## CoAl2 in I4/mmm
r2SCAN results
n(Co 3d) per atom summed over filled states: 8.0
mean energy of the filled cobalt 3d states measured from the Fermi level: -2.99 eV
n(Al 3p) per atom summed over filled states: 2.3
mean energy of the filled aluminum 3p states measured from the Fermi level: -5.10 eV

## H6Na2Si in Fm-3m
r2SCAN results
electron density-of-states effective mass: 0.40 m_0
NC (300 K): 6.3e+18 per cm³
gap to the next-higher conduction band: 2.94 eV
valence-band hole effective mass: 0.90 m_0
hole density-of-states effective mass: 2.2 m_0
effective density of states in the valence band at 300 K: 8e+19 per cm³